Computed values

DFT-PBEsol gives Al$_5$Pd$_2$Zr(100) surface (I4/mmm) (4.1 Å thick film) an electronic density of states near the Fermi level (within about 0.2 eV) of 0.664 states/eV per atom. DFT-r2SCAN gives CaPPt(11$\bar{2}$0) surface (P6$_3$/mmc) (8.0 Å thick film) an electronic density of states near the Fermi level (within about 0.2 eV) of 0.634 states/eV per atom. DFT-PBEsol predicts that a (001) film of MoNi$_2$ (thickness ~11 Å, Co replacing the outermost Ni atoms) has an electronic density of states near the Fermi level (within about 0.2 eV) of 1.300 states/eV per atom, a spin polarisation near the Fermi level of -20.81 % and a highest spin moment of any atom of 0.848 μB. DFT (LDA) gives Ca$_9$In$_4$(101) surface (I4/m) (9.8 Å thick film) an electronic density of states near the Fermi level (within about 0.2 eV) of 0.750 states/eV per atom. BEEF-vdW predicts that In$_2$Sn(001) surface (C2/m) (13.0 Å thick film) has an electronic density of states near the Fermi level (within about 0.2 eV) of 0.419 states/eV per atom. TASK gives AlB2-type ScZn$_2$ an electronic density of states near the Fermi level (within about 0.2 eV) of 0.471 states/eV per atom and an average Fermi velocity of 6.076 10⁵ m/s. WC predicts that Au$_3$Sn$_4$(100) surface (C2/m) (3.8 Å thick film) has an electronic density of states near the Fermi level (within about 0.2 eV) of 0.650 states/eV per atom. DFT-PBEsol gives CoF$_6$Rh(11$\bar{2}$0) surface (R$\bar{3}$) (12.4 Å thick film) an electronic density of states near the Fermi level (within about 0.2 eV) of 0.607 states/eV per atom, a spin polarisation near the Fermi level of -92.32 % and a highest spin moment of any atom of 2.805 μB.